Simulation summary

Q: What does RPBE//rev-vdW-DF2 give for an adlayer of acac on Sc/Si-terminated ScSi(010) (axes c < a < b) (1.6 nm² cell, acac: acetylacetonate) (remark: not checked against measurements)?
A: The E_f/adsorbate (mean) at 0.6 per nm², gas references CH4, H2O and H2 is 4.29 eV, the E_f/adsorbate (mean) at 2.5 per nm², gas references CH4, H2O and H2 is 4.07 eV and the E_f/adsorbate (mean) at 3.1 per nm², gas references CH4, H2O and H2 is 4.23 eV.

Task: estimate the HSE06 (partly with r²SCAN force constants) + T-matrix and Boltzmann transport result for C on B's site in BN (F-43m) (neutral, 1 unpaired electron, 1e20 defects/cm³, 300 K, relaxation-time approximation) (remark: the same calculation in r2SCAN missed its lab check; leaves out scattering by the defect's spin or reorientation).
Answer: phonon frequency f_50 at 50% of the accumulated κph 8.6 THz and phonon MFP at 50% thermal conductivity accumulation 410 nm

Task: estimate the HSE06 result for the v_Ga–v_N complex in wurtzite gallium nitride (P6_3mc, hexagonal) (charge +1, spin 1/2, about C1 symmetry, nucleus: Ga with 4 N at 1.92 to 1.95 Å, 1.92 Å from the atom with the most spin) (remark: the isotropic part lacks core polarization).
Answer: principal value of A(⁶⁹Ga) closest to zero -106 MHz, gallium-69 hyperfine parameter along the principal axis of second-strongest coupling -109 MHz and principal value of A(⁶⁹Ga) with the greatest magnitude -111 MHz

Task: estimate the harmonic transition-state theory on r²SCAN+rVV10//rev-vdW-DF2 result for the reaction chd* → cyclo[CH2CHCHCHCHCH]* + H* on Rh(111) (chd: 1,3-cyclohexadiene) (remark: the same calculation in rev-vdW-DF2 missed its lab check on barriers; the saddle is mainly another motion than the bond's breaking; the slab's lower magnetic state isn't used).
Answer: 200 °C forward rate constant, log10(k/s⁻¹) 10.3, 300 °C forward rate constant, log10(k/s⁻¹) 10.8, 400 °C forward rate constant, log10(k/s⁻¹) 11.1, log10 of the reverse reaction rate per site in s⁻¹ at unit coverages and 300 °C 3.3 and log10 of the reactive uptake coefficient per gas-surface collision at T = 300 °C 0.0

Q: What does rev-vdW-DF2 give for the reaction Ni(iPr-amd)2(g) + 2 SiH2I2(g) → NiSi2(s) + 2 CH3CH(CH3)NCCH2(g) + 2 CH3CN(g) + C2H2(g) + 4 H2(g) + 4 HI(g) (iPr-amd: N,N'-diisopropylacetamidinate) (remark: this method missed its lab check, putting depositions too far uphill)?
A: The ΔE_elec of reaction is 9.87 eV, the ΔG at 200 °C with each gas at 1 bar is 1.39 eV, the ΔG at 300 °C with each gas at 1 bar is -0.08 eV and the ΔG at 400 °C with each gas at 1 bar is -1.55 eV.

Task: estimate the ωB97X-D3(BJ) result for the gas-phase oxidative addition Rh(Me-amd)(CO)2 + H2 → RhH2(Me-amd)(CO)2 (Me-amd: N,N'-dimethylacetamidinate).
Answer: q(Rh) (Hirshfeld, reactant 1) 0.22 e, reacting H–H bond distance in reactant 2 0.76 angstrom and order of the reacting hydrogen-hydrogen bond in the second reactant from Mayer analysis 1.00

Task: estimate the rev-vdW-DF2//r²SCAN+rVV10 result for an inhibitor layer of butanethiol (bound by BuSH → C4H9* + S* + ½ H2) on W (110), bare (in-plane cell area 1.48 nm²) (remark: r2SCAN+rVV10 missed its lab check on layers' densities and losses; the first product reacted further; this form may be reached only by further steps).
Answer: reaction energy per added molecule from 0 to 0.7 per nm² -4.04 eV, reaction energy per added molecule from 0.7 to 1.3 per nm² -4.24 eV, reaction energy per added molecule from 1.3 to 2 per nm² -4.18 eV and reaction energy per added molecule from 2 to 2.7 per nm² -3.53 eV

Q: What does RPBE//rev-vdW-DF2 give for the surface reaction SiCl2CH3(ad) → CH3(ad) + SiCl2(ad) on Si-terminated MoSi2(10-11) (hexagonal phase) (remark: not checked against measurements)?
A: The energy change of the surface reaction, each species adsorbed on its own is -0.18 eV.

Task: estimate the PBEsol ΔSCF on r²SCAN+rVV10 geometries result for a surface Ga atom (bonded to 4 O; 1.5 Å below the surface's top heavy atom; one of 4 alike) of bare β-Ga2O3(010) (remark: its lab check passed, but had no case like this; the surface is metastable, as it has a lower form).
Answer: binding energy offset of the gallium 2p3/2 photoemission peak from the substrate's own peak -0.14 eV

Q: What does ωB97X-D3(BJ) give for gaseous SiH3(CH2tBu)⁺ (doublet, cation of: (neopentyl)silane)?
A: The zero-point vibrational energy is 4.714 eV.

Task: estimate the r²SCAN on r²SCAN+rVV10 geometries result for a surface Mo atom (bonded to 10 Mo, and to Mo and Cl of the adsorbate; level with the adsorbate-free surface's top heavy atom; one of 3 alike) beside the adsorbed product of the step MoCl4* → MoCl3* + Cl* (earlier: MoCl5 dissociates at its bond to Cl) on bare (110)-oriented molybdenum surface (adsorbed at a surface density of 0.89 × 10¹⁴ per cm²) (remark: the product may have lower forms).
Answer: Bader charge on Mo in the ground state 0.14 e, final-state Bader charge of Mo, including the core-hole charge -0.32 e and spread of the Mo 3d5/2 initial-state shifts across like atoms (highest minus lowest) 0.31 eV

Task: estimate the rev-vdW-DF2//r²SCAN+rVV10 result for the etch step (*O)2HfF2 + HF(g) → (*O)HfF3 + *OH (HF breaking the Hf-O back bond; once the site has reacted with 1 HF; Hf in place of the reacting Si atom; the site also has a dative bond to *OH) on α-cristobalite SiO2(101) with 4.9 single silanols per nm² (1.63 nm² cell) (remark: r2SCAN+rVV10 missed its lab check on barriers; the saddle covers only part of the step).
Answer: energy barrier from the adsorbed reactants to the transition state 0.22 eV, TS energy relative to isolated reactants -0.42 eV, reverse barrier from an intermediate 0.25 eV and overall barrier height (largest energy of any state relative to any preceding state) 0.22 eV

Task: estimate the ωB97X-D3(BJ) result for gaseous YCl2 (name: yttrium dichloride).
Answer: zero-point vibrational energy 0.050 eV

Task: estimate the LAK on r²SCAN geometries result for an O atom (bonded to 2 In and 1 Ga; 1.65 Å from the defect) at interstitial H (charge -1; as a hydroxyl; nearest metals In at 2.6 Å, In at 2.6 Å, In at 2.7 Å, Ga at 2.8 Å and Ga at 2.9 Å) in non-crystalline In-Ga oxide of metal composition In:Ga = 3:1 (remark: such values missed their lab check; a learned potential made the glass; it may ionize in a larger cell; metals trap two of the electrons, and in HSE06 such forms are almost never as stable as charge +1).
Answer: ¹⁷O C_Q 3.17 MHz

Task: estimate the r2SCAN result for the B_Mg–Ti_Mg complex in rock-salt magnesium oxide (charge +2, C1 but nearly Cs symmetry, local vibrational mode: the 2nd highest of 4).
Answer: fraction of the mode's kinetic energy localized on the defect's B atom 0.74, kinetic energy distribution (KED) fraction for the most strongly contributing of 3 O atoms located 1.41 Å from the defect B 0.14, fraction of the mode's kinetic energy on an O atom 1.41 Å from the defect's B (2nd largest fraction among 3 such atoms) 0.06, KE(O)/KE(mode) for O at 1.41 Å from defect B (3rd highest ratio of 3 such atoms) 0.03 and angle between ⟨111⟩ and the displacement of the defect B atom 20 degrees

Task: estimate the r2SCAN result for the Shockley partial of 30° character in cadmium telluride (CdTe) (F-43m, cubic) (Burgers vector 1/6⟨112⟩, line along ⟨110⟩, glide plane (111), core structure: shuffle set, without the glide set's core column, dipole array with cores 21 Å apart) (remark: not checked against measurements; the cell has little or no gap, so it may not be converged).
Answer: minimum bond angle at the Te core 97 degrees and θ_max at the Te core 120 degrees